compound, space group, case, functional, "computed direct gap E_g,dir [eV]"
LaHfPO6, P312, on the lattice of LaHfSbO6, DFT-HSE06, 4.366